Simulation summary

With RPBE, we obtain for the (010) facet of Na2CaNi (space group Cmcm) (slab: large) a RPBE adsorption energy of H of 0.21 eV, a ΔE_ads(CO) at the RPBE level of -0.13 eV and a RPBE adsorption energy of H relative to that of CO of 0.33 eV. Calculations on the (112) facet of TiPt6Zn (space group P4/mmm) with RPBE yield a RPBE adsorption energy of H of -0.55 eV, a ΔE_ads(OH) at the RPBE level of -0.55 eV and a RPBE adsorption energy of H relative to that of OH of 0.00 eV.